Within r2SCAN, YAuZn (space group P-62m) is found to have a wavelength (dip in reflectance) of 660 nm and a reflectance (dip in reflectance) of 50 %.
Within r2SCAN+rVV10, C10H4I2O3 (space group P-1, triclinic) is found to have a gap slope with pressure of -206 meV/GPa, a calculated gap slope with log volume of 2.72 eV, a calculated least direct gap slope with log volume of 2.59 eV and a hydrostatic bulk modulus of 13.2 GPa.